DFT results

SrZr4(PO4)6 (space group R-3), Nb on Zr's site, site 6c at 0 0 0.36 by HSE06 hybrid DFT (remark: further charges may be stable) => donor level (+/0) above Ev 3.83 eV, donor level (+/0) below Ec 2.59 eV, acceptor level (0/−) above Ev 5.03 eV, acceptor level (0/−) below Ec 1.38 eV, double acceptor level (−/2−) above Ev 6.38 eV, double acceptor level (−/2−) below Ec 0.03 eV